First-principles data

Within B3LYP-D4/C-PCM, the first transition state in the aqueous cleavage of the Si-As bond of SiH2(OH)-AsH2 (a cluster model of arsenic-doped silicon) by NH2O⁻ (3 further explicit waters, etchant at 1 mol/L, associative path; at this point: Si-O forms) is found to have a distance between the central Si and the leaving As of 2.383 Å, an unsigned wavenumber of the imaginary mode of 100 cm-1, a silicon–oxygen separation along the forming bond of 2.429 Å and a ∠(incoming group···central atom–leaving group) of 78 degrees.